DFT results

We ran r²SCAN on BaSrAsI (R3m, no. 160) and found that its volume is 39 Å^3/atom. We ran r²SCAN on MgZn₃Te₃Se (Amm2, no. 38) and found that its volume is 28 Å^3/atom.